At the HSE06 (CP2K, on relaxed structures, arrangements: 2, force limit: 0.015) level, P migration along the Si³⁺-O-Si³⁺ bridge at the Si(110)/SiO2 interface (model C, site 19, Si-O-Si bond angle 138°) shows an energy change in the hop of 0.130 eV.